C on N's site with added H near the interface of SiO2 on the polar faces of GaN, 3.9 Å into the GaN from interface 1, the Ga face, (0001), of GaN against SiO2; r2SCAN (remark: one site in one model; this method missed its lab check); r(C-H) at charge 0: 1.094 Å; ω_e of the C-H stretch, charge state 0: 3019 cm-1; anharmonic C-H stretch wavenumber, charge state 0: 2886 cm-1; harmonic vibrational frequency of the C-D stretch, charge 0: 2216 cm-1; C-D local vibrational mode (LVM) frequency with anharmonic correction, charge state 0: 2144 cm-1